Calculated properties

With r²SCAN+rVV10 with HSE06 band edges, we obtain for a chalcopyrite-type CuPN2(101)/SiC(110) (F-43m) stack a valence band step from the substrate to the film of -0.0389 eV and a conduction band step from the substrate to the film of 1.03 eV.
Calculations on a cubic GaP(110)/orthorhombic GeSe(001) stack with r²SCAN+rVV10 with HSE06 band edges yield a valence band step from the substrate to the film of -0.239 eV and a conduction band step from the substrate to the film of 0.642 eV.
With r²SCAN+rVV10 with HSE06 band edges, we obtain for a tetragonal Pb2ZrTiO6(110) [perovskite (100)]/orthorhombic CaZrO3(010) stack a valence band step from the substrate to the film of 1.15 eV.
Calculations on a cubic CdTe(110)/tetragonal CuGaSe2(110) stack with r²SCAN+rVV10 with HSE06 band edges yield a valence band step from the substrate to the film of -0.239 eV and a conduction band step from the substrate to the film of -0.311 eV.
Calculations on a tetragonal PbTiO3(210)/kesterite-type Cu2ZnGeTe4(001) stack with r²SCAN+rVV10 with HSE06 band edges yield a valence band step from the substrate to the film of -1.42 eV and a conduction band step from the substrate to the film of 1.04 eV.
With r²SCAN+rVV10 with HSE06 band edges, we obtain for a cubic CuCl(110)/orthorhombic ScAlO3(001) stack a valence band step from the substrate to the film of 2.86 eV and a conduction band step from the substrate to the film of -1.32 eV.
Calculations on a cubic TlBr(100)/kesterite-type Cu2ZnSnS4(001) stack, fit 2 with r²SCAN+rVV10 with HSE06 band edges yield a valence band step from the substrate to the film of -0.627 eV and a conduction band step from the substrate to the film of -0.106 eV.
With r²SCAN+rVV10 with HSE06 band edges, we obtain for a cubic Li2S(110)/orthorhombic perovskite NdScO3(100) stack (remark: 4f levels left out) a valence band step from the substrate to the film of 1.09 eV and a conduction band step from the substrate to the film of -0.709 eV.